Simulation summary

r2SCAN run on SrCa2Zn3Pb3 in P3m1 finished: density = 6.82 g/cm³, energy above competing phases = 40 meV/atom, cohesive energy = 2.55 eV/atom, states at Fermi level = 0.31 per eV per atom
r²SCAN+rVV10 run on Mn3Rh4As in Im-3m finished: density = 9.78 g/cm³, energy above competing phases = 23 meV/atom, cohesive energy = 5.06 eV/atom, states at Fermi level = 0.28 per eV per atom
PBE run on Na5LiO3 in C2/m finished: density = 2.31 g/cm³, energy above competing phases = 47 meV/atom, cohesive energy = 3.08 eV/atom
r2SCAN run on Ba2CrNpO6 in P4/mmm finished: density = 7.52 g/cm³, cohesive energy = 5.94 eV/atom
r2SCAN run on MgMn5As4 in Cm finished: density = 4.68 g/cm³, cohesive energy = 3.37 eV/atom
r²SCAN+U run on FeB2O4 in I-42d finished: density = 3.58 g/cm³, energy above competing phases = -3 meV/atom
r²SCAN+rVV10 run on ZnMoTeO6 in P21212 finished: density = 5.52 g/cm³, energy above competing phases = 13 meV/atom, cohesive energy = 4.74 eV/atom [experiment: density = 5.3 g/cm³ (orthorhombic, directly measured, not from cell)]
r2SCAN run on Tl2RaBaO5 in Cc finished: density = 8.37 g/cm³, energy above competing phases = 0 meV/atom, cohesive energy = 4.16 eV/atom
PBE run on Sr3Os2O9 in R-3m finished: density = 7.23 g/cm³, energy above competing phases = -14 meV/atom, cohesive energy = 5.48 eV/atom, states at Fermi level = 0.38 per eV per atom
r2SCAN run on LaAuGa in P63/mmc, spin-unpolarized finished: density = 9.52 g/cm³, cohesive energy = 4.28 eV/atom, states at Fermi level = 0.395 per eV per atom
r²SCAN+U run on BaFe2O4 in C2 finished: density = 4.66 g/cm³ [experiment: BaFe2O4 (hexagonal, P63/mmc): density = 4.78 g/cm³ (298 K, X-ray)]
r²SCAN+U run on KTl2CrF6 in Fm-3m finished: density = 5.98 g/cm³, energy above competing phases = -19 meV/atom
r²SCAN+rVV10 run on RuPS in P21/c finished: density = 6.09 g/cm³, energy above competing phases = 88 meV/atom, cohesive energy = 5.14 eV/atom [experiment: density = 6.04 g/cm³ (arsenopyrite type, 298 K, X-ray density)]
PBE run on NdRu2Ga2B in P4/mmm finished: density = 8.40 g/cm³, energy above competing phases = -88 meV/atom, states at Fermi level = 0.33 per eV per atom
r²SCAN+U run on Li4Fe3GaO8 in R-3m finished: density = 4.50 g/cm³, energy above competing phases = 35 meV/atom
r²SCAN+rVV10 run on LiFeS2 in I-42d finished: density = 2.71 g/cm³, cohesive energy = 4.11 eV/atom